Simulation summary

## methylated amorphous SiO$_2$ as a model for SiOCH, with 2.8 Si–CH$_3$ nm⁻² and 1.4 OH nm⁻², reaction O-H* + HfCl4 → O-HfCl3* + HCl at a full inhibitor layer of (dimethylamino)trimethylsilane (bound by SiMe3(NMe2) + H* → SiC3H9* + C2H7N; 0.7 per nm²), 1.45 nm² periodic slab, gas held at 10 Pa
transition-state theory on r2SCAN+rVV10 results
remark: not checked against measurements; one patch of a glass that a learned potential made; the slab may have a lower form; with estimated vibrations
log10[k$_{des}$(product) (s⁻¹)] at 250 °C: 11.4
decadic logarithm of the reaction probability per incident molecule at 250 °C: -5.8